First-principles data

* the reactant complex of the gas-phase oxidative addition Ir(MeCp) + CH3CH2I → Ir(C2H5)(MeCp)I, triplet: ωB97X-D3(BJ) scissile C–I bond distance 2.14 Å, Mayer bond order of the C–I bond broken in the reaction 0.97, Ir-C bond distance (bond that forms during the reaction) 3.74 Å, bond order (Mayer) of the Ir–C bond formed on going from reactants to products 0.03, Ir-I bond distance (bond that forms during the reaction) 2.54 Å, bond order (Mayer) of the Ir–I bond formed on going from reactants to products 0.73
* transition structure for Rh(C₂H₅)ClI(PF₃)₂ formation from RhCl(PF₃)₂ and CH₃CH₂I by gas-phase oxidative addition, along the singlet reaction coordinate: ωB97X-D3(BJ) breaking carbon–iodine bond distance 2.62 Å, Mayer bond order for the C-I bond being cleaved 0.48, r(Rh–C) for the bond being formed 2.43 Å, BO_Mayer(Rh–C) of the forming bond 0.48, r(Rh–I) for the bond being formed 2.56 Å, BO_Mayer(Rh–I) of the forming bond 0.81
* transition state of the gas-phase oxidative addition Ru(tmm)(CO)2 + CH3CH2I → Ru(C2H5)(tmm)I(CO)2, singlet path; tmm: trimethylenemethane: ωB97X-D3(BJ) breaking carbon–iodine bond distance 2.61 Å, Mayer bond order for the C-I bond being cleaved 0.53, r(Ru–C) for the bond being formed 2.70 Å, BO_Mayer(Ru–C) of the forming bond 0.34, r(Ru–I) for the bond being formed 2.75 Å, BO_Mayer(Ru–I) of the forming bond 0.60
* gaseous CI2: PBE0-D3(BJ) distance from the central C to the ligand I atom 2.073 Å, q(C) of the central atom, IAO -0.48 e, central-atom C charge from Bader charge analysis -0.35 e